rhombohedral AlF₃, Sb replacing Al (SbAl) by HSE06 => minimum Sb–F interatomic distance in charge state -2 2.02 angstrom, Sb dopant offset from the lattice site at q = -2 0.91 angstrom, minimum Sb–F interatomic distance in charge state -3 2.04 angstrom, Sb dopant offset from the lattice site at q = -3 1.23 angstrom
tetragonal MgF₂, Sb replacing Mg (SbMg) by HSE06 => minimum Sb–F interatomic distance in charge state 0 2.18 angstrom, Sb dopant offset from the lattice site at q = 0 0.02 angstrom, minimum Sb–F interatomic distance in charge state -1 2.21 angstrom, Sb dopant offset from the lattice site at q = -1 0.02 angstrom, minimum Sb–F interatomic distance in charge state -2 2.11 angstrom, Sb dopant offset from the lattice site at q = -2 0.98 angstrom